First-principles data

Hf2NiC (110) surface in Cmcm, slab thickness = 13.1 Å by r2SCAN → workfunction 3.39 eV
In5P2AsSb2 in I-4m2, Pb substituting for In (next to 2 P and 2 Sb), 1 in 25 by BLYP (remark: doubtful: it includes the strain energy of another functional's geometry) → substitutional energy 0.69 eV
ScIn3Al3N7 in Cm by r2SCAN → mean nearest-neighbour (NN) distance of indium for a coordination number of 4 2.151 Å
Ti4AlSiC2 in P-6m2, (11-20) surface, 6.1 Å film by HSE12 → calculated E_gap 0.00 eV
Nb6RuIn in Pm-3, Cu substituting for Ru, 1 in 4 by HSE06 → substitutional energy 2.07 eV
Zr3TiSe2Te6 in P2/m by HSE06+D3(BJ) → DOS near E_F (about ±0.4 eV) 0.182 states/eV per atom
Ti2In2N (11-20) surface in R-3m, slab thickness = 6.2 Å by AM05 → workfunction 3.24 eV
TaIr2Ga in I4/mmm by r2SCAN → V/N 15.0 Å3/atom
Mo9NiSi6 in C2, neutral Ni-on-Mo antisite (Ni_{Mo}) (6-fold site), 32-atom supercell, referenced to the pure elements by PET-OMat-S (machine-learned potential) → defect formation energy -0.79 eV
Hf3CuC (110) surface in Cmcm, slab thickness = 12.6 Å by HSE06 → workfunction 3.13 eV
chalcopyrite CdSiAs2, Fe atom occupying a Si lattice site (Fe_{Si}), 25% Fe-doped by r2SCAN+rVV10 → total spin magnetic moment of the cell 4 μ_B, largest single-site spin moment (m_max) 3.320 μ_B
RuAl2 in I4/mmm, Sb atom occupying an Al lattice site (Sb_{Al}), 1 out of 32 by MACE-MPA-0 (machine-learned potential) → substitutional energy 2.00 eV
MoAl5 in C2/c, Pb atom occupying a Mo lattice site (Pb_{Mo}), 1 out of 6 by r2SCAN → lattice parameter along the a axis 8.560 Å, unit-cell parameter b 4.939 Å, unit cell dimension c 9.377 Å, mean dopant–neighbour distance over the 12 closest atoms 2.926 Å, lattice volume change on a per-atom basis 3.793 %
Hf5N4 in R-3m, Ta atom occupying a Hf lattice site (Ta_{Hf}) (site 1 of 3), 1 out of 20 by r2SCAN+SOC (remark: doubtful: it includes the strain energy of another functional's geometry) → substitutional energy 1.78 eV
Sn3InGe11C3 in P1, middle dopant pair by PET-OMAD-S (machine-learned potential) (remark: doubtful: the cells may differ in a second way, such as a distortion that only some of them made, so their differences needn't come from the stated change) → pairwise interaction energy ΔE_int (positive = repulsive) -0.768 eV
ordered Hf0.5Ti0.5Zn in Fm-3m, neutral vacancy on the Hf sublattice (V_{Hf}), supercell of 32 atoms by r2SCAN → DOS near E_F (about ±0.4 eV) 0.697 states/eV per atom
MoPt2-type WPt2, Bi atom occupying a W lattice site (Bi_{W}), 1 out of 9 by HSE06 → DOS near E_F (about ±0.4 eV) 0.402 states/eV per atom
ordered ZrS0.4Se1.6 in P-1, Sb atom occupying a S lattice site (Sb_{S}), 1 out of 4 by r2SCAN → calculated HOMO-LUMO energy gap ΔE_HL 0.000 eV
NaAg3ZrS4 in P-43m by GAM → V/N 27.5 Å3/atom
Ni5Al in P-62m, (10-10) surface, 11.2 Å film by HSE06 (remark: doubtful: it includes the strain energy of another functional's geometry) → surface energy γ 1.68 J/m2
TaNb2WSe8 in Imm2, neutral W-on-Nb antisite (W_{Nb}), 24-atom supercell, referenced to the pure elements by HSE06+D3(BJ) (remark: doubtful: it includes the strain energy of another functional's geometry) → defect formation energy 1.04 eV
Ti2WCu4Al (010) surface in P21/m, slab thickness = 6.7 Å by r2SCAN → DOS near E_F (about ±0.2 eV) 0.660 states/eV per atom
VWCr2 (110) surface in Fm-3m, slab thickness = 6.2 Å by MVS → workfunction 4.96 eV
ZrRhP in Pnma, Fe substituting for Rh, 1 in 8 by HSE06 → DOS near E_F (about ±0.4 eV) 0.233 states/eV per atom